First-principles data

DFT (r2SCAN) predicts that Y2Se3 (Fddd) has a shear modulus of 28 GPa and a Young's modulus of elasticity of 70 GPa.